First-principles data

Hf2TiMoSi4 in Pmmm (at 9 GPa) was studied in PET-OMAD-S (machine-learned potential), where its atomic volume equals 15 Å^3/atom.